crystal	case	method	remark	result
O interstitial defect in a low-density amorphous InGaZnO$_{4}$ network (4.75 g cm⁻³)	at a site where it rests at charge 0 as a peroxide ion, with O bonded to Ga at 1.89 Å, In at 2.15 Å, and O bonded to Zn at 2.05 Å, In at 2.22 Å, Fermi level at the conduction band minimum, against ½O2	HSE06 (relaxed in HSE06)	a learned potential made the glass; not checked against measurements, and a related check on crystals missed; one site in one model; includes a lasting rearrangement of the glass	defect formation energy, q = 0 1.03 eV; defect formation energy, q = -2 -1.54 eV
adsorbed CH$_{3}$NH on Mo(110)	-	r2SCAN+rVV10//rev-vdW-DF2	the same calculation in rev-vdW-DF2 missed its lab check	ΔE$_{form}$ with CH$_{4}$, NH$_{3}$ and H$_{2}$ gases as the energy reference -0.31 eV
chain-C6 adsorbed on Ni-terminated δ-Ni2Si(100) (axes b < a < c)	chain-C6: a chain of bare carbon atoms	RPBE//rev-vdW-DF2	the same calculation in rev-vdW-DF2 missed its lab check	ΔE$_{form}$ (ref. CH$_{4}$(g) and H$_{2}$(g)) 12.79 eV
adsorbed SiH$_{2}$F on Si-terminated Mo$_{5}$Si$_{3}$(110)	-	r2SCAN+rVV10//rev-vdW-DF2	the same calculation in rev-vdW-DF2 missed its lab check	ΔE$_{form}$ with HF, SiH$_{4}$ and H$_{2}$ gases as the energy reference -2.65 eV